With HSE06 on r2SCAN geometries, we obtain for an added Li atom in a-Si4O5N2 (charge: 0, configurational average over supercells) (remark: not checked against measurements; a learned potential made the glass; charge or spin leaves the guest in some cells) an Em for migration 10 Å away from the lowest-energy site of 1.25 eV.
With r2SCAN+rVV10 on r2SCAN geometries, we obtain for an added Rb atom in a-SiO2 (charge: +1, configurational average over supercells) (remark: the same calculation in r2SCAN missed its lab check; a learned potential made the glass) an Em for migration 10 Å away from the lowest-energy site of 1.05 eV.
With PBEsol on r2SCAN geometries, we obtain for an added K atom in a-SiCN:H (H content 21 at.%) (charge: +1, configurational average over supercells) (remark: not checked against measurements; the glass is a bond-switching model; the guest binds to a flaw of the glass in some cells; a lower path may be missing) an Em for migration 10 Å away from the lowest-energy site of 2.46 eV.
Calculations on an added Cu atom in a-La2Si2O7 (charge: +1, configurational average over supercells) with HSE06 on r2SCAN geometries (remark: not checked against measurements; a learned potential made the glass; a lower path may be missing) yield an Em for migration 10 Å away from the lowest-energy site of 1.56 eV.
With r2SCAN+rVV10 on r2SCAN geometries, we obtain for an added Na atom in a-La2O3 (charge: +1, configurational average over supercells) (remark: not checked against measurements; a learned potential made the glass; a lower path may be missing) an Em for migration 10 Å away from the lowest-energy site of 2.74 eV.
Calculations on an extra Mo atom in OSG (SiCOH) with a CH3:Si ratio of 1:3 (charge: +1, configurational average over supercells) with DD-PBE0 on r2SCAN geometries (remark: not checked against measurements; the glass is a bond-switching model) yield an Em for migration 10 Å away from the lowest-energy site of 0.72 eV.
With PBEsol on r2SCAN geometries, we obtain for an extra Ga atom in porous organosilicate glass (SiCOH) with two methyl groups to three Si (charge +1, mean over cells) (remark: not checked against measurements; the glass is a bond-switching model) an Em for migration 10 Å away from the lowest-energy site of 0.50 eV.
Calculations on an added Cu atom in a-InGaZnO4 (charge: +2, configurational average over supercells) with DFT-r2SCAN (remark: not checked against measurements; a learned potential made the glass; a saddle is unconfirmed) yield an Em for migration 10 Å away from the lowest-energy site of 2.19 eV.